First-principles data

r²SCAN predicts that tetragonal Co₈P [I4/mmm] has a maximum magnetic moment on an individual atom of 1.88 Bohr magnetons, a Js of 1.69 T, a magnitude of the spin polarization at the Fermi level of 63 % and an energy change from FM to the most stable non-FM ordering of 207 meV per magnetic atom.

r2SCAN+U predicts that rhombohedral Ta₂Co₂K₄O₁₁ [R3̄m] has a maximum magnetic moment on an individual atom of 2.88 Bohr magnetons, a Js of 0.00 T and an energy change from FM to the most stable non-FM ordering of -9 meV per magnetic atom.

r²SCAN gives monoclinic Mo₂CuO₇ [P2₁] (remark: the magnetic order is undecided) a maximum magnetic moment on an individual atom of 0.66 Bohr magnetons, a Js of 0.10 T and an energy change from FM to the most stable non-FM ordering of 0.0 meV per magnetic atom.

r²SCAN gives monoclinic CoRb₂I₄ [P2₁/m] a maximum magnetic moment on an individual atom of 2.46 Bohr magnetons, a Js of 0.00 T and an energy change from FM to the most stable non-FM ordering of -2 meV per magnetic atom.

r2SCAN+U gives tetragonal VNbLiF₆ [P4₂nm] a maximum magnetic moment on an individual atom of 2.25 Bohr magnetons, a Js of 0.00 T and an energy change from FM to the most stable non-FM ordering of -6 meV per magnetic atom.

r²SCAN predicts that tetragonal FeMnYSi₂ [I4̄m2] has a maximum magnetic moment on an individual atom of 2.98 Bohr magnetons, a Js of 0.00 T, a magnitude of the spin polarization at the Fermi level of 0.0 % and an energy change from FM to the most stable non-FM ordering of -4 meV per magnetic atom.

GGA-PBEsol gives orthorhombic MnCaO₂ [Pmmn] a maximum magnetic moment on an individual atom of 4.00 Bohr magnetons, a Js of 0.00 T and an energy change from FM to the most stable non-FM ordering of -87 meV per magnetic atom.

r²SCAN predicts that trigonal CoLa₈O [P3̄m1] has a maximum magnetic moment on an individual atom of 1.63 Bohr magnetons and a magnitude of the spin polarization at the Fermi level of 8 %.